Calculated properties

| Compound | System | Method | Remark | ¹⁷O QCC (C_Q) [MHz] | η_Q |
|---|---|---|---|---|---|
| amorphous phase of In-Ga-Zn-O with 3:1:2 cation stoichiometry | O atom (bonded to 1 In and 3 Zn; to 2 In and 2 Zn without the defect; 2.93 Å from the defect) at interstitial H (charge -1; as H on metal; nearest metals Zn at 1.7 Å, Zn at 1.7 Å, In at 3.0 Å, In at 3.2 Å and Ga at 3.3 Å) | r2SCAN | such values missed their lab check; a learned potential made the glass; the structure isn't a minimum in HSE06; usually not the lowest form at this charge; includes a lasting rearrangement of the glass | 3.16 | 0.76 |